Calculated properties

[HSE06 ΔSCF on r2SCAN+rVV10 geometries] bare a-InGaZnO₄, surface Ga atom (bonded to 3 O, and to N of the adsorbate; 1.0 Å below the adsorbate-free surface's top heavy atom) beside reacted Ta(NMe2)5 (split into C8H24N4Ta (on Ga and O) and C2H6N (on Ga)), θ = 0.86 nm⁻² (remark: its lab check passed, but had no case like this; one small patch, and a learned potential made the glass; other products may be lower): core-level Ga 2p3/2 binding-energy shift (relative to the substrate's own line) = 0.34 eV